DFT results

- CuB2SnO6 [P-1], neutral B vacancy, 30-atom cell: r2SCAN meta-GGA total magnetic moment per cell 2 Bohr magnetons, highest spin magnetic moment among all atomic sites 0.924 Bohr magnetons